Calculations on rock salt GaN with Mg on 4.17% of the cation sites and Ge on 4.17% of the cation sites (stress-free, one quasi-random Ga44Mg2Ge2N48 cell) with HSE06 on r²SCAN+rVV10 geometries (remark: the same calculation in r2SCAN+rVV10 missed its lab check) yield an energy relative to the wurtzite phase of 898.9 meV per formula unit. With r2SCAN, we obtain for an O atom (bonded to 1 In and 2 Ga; 2.86 Å from the defect) at an O vacancy with one H 3.4 Å away (charge -1; as H on metal; the missing O was bonded to 2 In, 1 Ga and 1 Zn; the metals nearest to the vacant site are In at 1.5 Å, In at 1.8 Å, In at 2.6 Å, In at 2.8 Å and Ga at 3.4 Å) in a-InGaZnO (In:Ga:Zn = 2:3:1) (remark: not checked against measurements; a learned potential made the glass; metals trap two of the electrons, and in HSE06 such forms are almost never as stable as charge +1; without the cell's charged background, about 0.2 eV higher per unit of positive charge; with the core hole its sign may differ) an initial-state O 1s binding-energy shift (relative to its element's mean in the defect-free film) of 0.01 eV and an initial-state O 1s binding-energy shift (relative to the same atom without the defect) of -0.53 eV.